Simulation summary

r²SCAN+rVV10 predicts that a polar o-phase (Pca21) Hf₀.₅Zr₀.₅O₂ (010) film with 6 layers of metal ions and vacuum on both sides (polar axis along c, alternating Hf and Zr planes, 2 HCl adsorbed per 27 Å² surface cell on each side) (remark: not checked against measurements) has a mean cation Bader charge in cation layer 1 (counted from the surface, mean of both faces) of 2.62 e, a mean cation Bader charge in cation layer 2 (counted from the surface, mean of both faces) of 2.67 e and a mean cation Bader charge in cation layer 3 (counted from the surface, mean of both faces) of 2.67 e.
r²SCAN+rVV10 gives a free-standing (100) film of 4 cation layers cut from polar orthorhombic (Pca21) ZrO2 (polar axis c, with 2 H2O taken up on each face per 26 Å² cell) (remark: not checked against measurements) a mean cation Bader charge in cation layer 1 (counted from the surface, mean of both faces) of 2.67 e and a mean cation Bader charge in cation layer 2 (counted from the surface, mean of both faces) of 2.68 e.
r²SCAN+rVV10 gives a polar o-phase (Pca21) HfO₂ (010) film with 6 layers of metal ions and vacuum on both sides (polar c axis, 1 O adsorbed as peroxide per 26 Å² cell on each surface) (remark: not checked against measurements) a mean cation Bader charge in cation layer 1 (counted from the surface, mean of both faces) of 2.62 e, a mean cation Bader charge in cation layer 2 (counted from the surface, mean of both faces) of 2.65 e and a mean cation Bader charge in cation layer 3 (counted from the surface, mean of both faces) of 2.66 e.